Calculated properties

At the PBE0-D3(BJ)/SMD//B3LYP-D4 level, the aqueous oxidation of the Si-Sb bond of SiH2(OH)-SbH2 (a cluster model of antimony-doped silicon) by H2O2 with F⁻ (3 further explicit waters, etchant at 1 mol/L, its parts already together, an alternative to the lowest path found, multistep oxidation) (remark: this method missed its lab check; a structure keeps a stray imaginary mode) shows an activation free energy at 25 °C (largest rise from the reactants or any earlier minimum) of 64.3 kJ mol⁻¹. According to r2SCAN, Al-doped cubic ZnS (F-43m) with 1.56% of the Zn sites substituted (4.0×10²⁰ cm⁻³) (periodic array of neutral dopants, at the undoped r2SCAN lattice, site symmetry -43m) (remark: not checked against measurements) has a mean NN distance dNN of Al of 2.277 Å, an Al offset from the regular lattice position of 0.00 Å and a mean radius R1 of the replaced atom's first coordination shell in the dopant-free host of 2.334 Å. At the PBEsol level, the band of the N-H stretch of hydrogen-bonded NH2 bonded to Hf and Si (one mode per cell) at the reacting site before the step N-HfCl3* + NH3 → N-HfCl2(NH2)* + HCl (earlier: HfCl4 binds at N-H and loses Cl as HCl) on β-Si3N4(0001) with 6.0 NH2 and 6.0 NH per nm² (1.5 nm² cell) shows a mean bond distance of the stretching bonds of 1.041 Å. At the HISS level, an O vacancy with added H and OH near the interface of SiO2 on the polar faces of 4H-SiC (0.7 Å into the amorphous SiO2 from interface 2, the C face, (000-1), of 4H-SiC against SiO2) (remark: one site in one model; a lower structure may be missing; its depth differs with its charge; not checked against measurements) shows a binding energy (positive if bound) relative to a free H atom and a free OH radical (charge 0 before and after) of 8.32 eV, a binding energy (positive if bound) relative to a free H atom and a free OH radical (Fermi level at the VBM of 4H-SiC) of 8.32 eV, a binding energy (positive if bound) relative to a free H atom and a free OH radical (Fermi level at mid-gap of 4H-SiC) of 8.32 eV and a binding energy (positive if bound) relative to a free H atom and a free OH radical (Fermi level at the CBM of 4H-SiC) of 8.32 eV. At the r2SCAN level, a Ga atom (bonded to 4 O; 3.60 Å from the defect) at interstitial H (charge -1; as a hydroxyl; nearest metals Zn at 2.4 Å, Zn at 2.5 Å, Ga at 2.6 Å, Ga at 2.8 Å and Zn at 3.0 Å) in non-crystalline Ga-Zn oxide of metal composition Ga:Zn = 1:1 (remark: not checked against measurements; a learned potential made the glass; metals trap two of the electrons; includes a lasting rearrangement of the glass; without the cell's charged background, about 0.2 eV higher per unit of positive charge; with the core hole its sign may differ) shows an initial-state Ga 1s binding energy relative to the average for gallium in the defect-free film of 0.06 eV and a Ga 1s BE shift (initial state only, same atom, defective minus pristine) of -0.09 eV. At the G0W0@ωB97X-D3(BJ)//ωB97X-D3(BJ) level, gaseous GeF4(PMe3) (name: tetrafluoro(trimethylphosphine)germanium) shows an EB of occupied level 1 (numbered from the HOMO, degenerate levels grouped) of 10.7 eV, an EB of occupied level 2 (numbered from the HOMO, degenerate levels grouped) of 13.4 eV, an EB of occupied level 3 (numbered from the HOMO, degenerate levels grouped) of 13.5 eV, an EB of occupied level 4 (numbered from the HOMO, degenerate levels grouped) of 14.1 eV, an EB of occupied level 5 (numbered from the HOMO, degenerate levels grouped) of 14.6 eV and an EB of occupied level 6 (numbered from the HOMO, degenerate levels grouped) of 15.0 eV. According to PBE0-D3(BJ)//ωB97X-D3(BJ), the gas-phase protolysis Nb(OH)F4 + H2O → Nb(OH)2F3 + HF (remark: the same calculation in ωB97M-V missed its lab check on activation energies; the saddle lies below the separated products) has an activation enthalpy at 298 K relative to the separated reactants on the singlet surface of 3.2 kJ mol⁻¹. At the HSE06-D3(BJ)//r2SCAN+rVV10 level, the etch step (*O)SiF3 + H2O(g) → *OH + SiF3(OH)(g) (H2O breaking the last Si-O back bond; once the site has reacted with 2 HF) on α-cristobalite SiO2(101) with 4.9 NH2 per nm² (1.63 nm² cell) (remark: the surface is metastable, as it has a lower form) shows a position of the slab's lowest empty electronic level after the step and loss of any gaseous product (vacuum level set to zero) of -0.73 eV.